[r²SCAN+rVV10] cubic BaO(100) on top of cubic LaP(100): work of separation = 0.619 J/m², shortest distance across = 2.33 Å, interface dipole = -2.22 eV
[r²SCAN+rVV10] F-43m GaSb(111)B on R-3m Bi4Te3(10-14), fit 2: work of separation = 0.790 J/m², shortest distance across = 2.64 Å, interface dipole = 0.262 eV
[r²SCAN+rVV10] tetragonal SrHCl(001) on top of orthorhombic CsPbBr3(010): work of separation = 0.361 J/m², shortest distance across = 2.93 Å, interface dipole = -0.242 eV
[r²SCAN+rVV10] monoclinic YTaO4(001) on top of anosovite-type Ta3N5(110): work of separation = 1.49 J/m², shortest distance across = 2.12 Å, interface dipole = -0.548 eV
[r²SCAN+rVV10] tetragonal Ta2Ni(110) on top of trigonal CaSb2O6(11-20) (remark: this method failed a lab check: work of separation): work of separation = 5.25 J/m²
[r²SCAN+rVV10] hexagonal WC(10-11) on top of tetragonal NbPd3(101), coincidence cell 4: work of separation = 5.05 J/m², shortest distance across = 2.20 Å
[r²SCAN+rVV10] orthorhombic NiSi(111) on top of rhombohedral InF3(10-14) (remark: this method failed a lab check: work of separation): work of separation = 1.62 J/m²
[r²SCAN+rVV10] rhombohedral Ti8C5(01-12) on top of tetragonal AlInAs2(100) [zincblende (110)] (remark: this method failed a lab check: work of separation): work of separation = 2.29 J/m²
[r²SCAN+rVV10] orthorhombic CaSO4(010) on top of tetragonal ZnP2(001): work of separation = 0.484 J/m², shortest distance across = 2.17 Å, interface dipole = -0.457 eV
[r²SCAN+rVV10] cubic PrH2(110) on top of hexagonal GaN(11-20) (remark: this method failed a lab check: work of separation): work of separation = 1.68 J/m²
[r²SCAN+rVV10] P4mm BaTiO3(100) on I4/mmm Rb2HgO2(001), fit 2: work of separation = 0.705 J/m², shortest distance across = 1.82 Å, interface dipole = 1.81 eV
[r²SCAN+rVV10] body-centered cubic Li(100) on top of cubic Laves phase MgCu2(100): work of separation = 1.94 J/m², shortest distance across = 2.56 Å, contact potential = -1.24 eV
[r²SCAN+rVV10] β-Ta2N(10-10) on top of rhombohedral Ga2O3(01-12) (remark: this method failed a lab check: work of separation): work of separation = 3.06 J/m²
[r²SCAN+rVV10] cubic Ir(100) on top of orthorhombic YGe(111): work of separation = 3.99 J/m², shortest distance across = 2.41 Å, contact potential = 2.01 eV
[r²SCAN+rVV10] Fm-3m CaF2(111) on R-3m Sb2Te3(0001): work of separation = 0.207 J/m², shortest distance across = 3.25 Å, interface dipole = -0.165 eV
[r²SCAN+rVV10] P-6m2 WN(10-10) on I4/mmm Pt2Si(101): work of separation = 1.34 J/m², shortest distance across = 2.13 Å, contact potential = 0.125 eV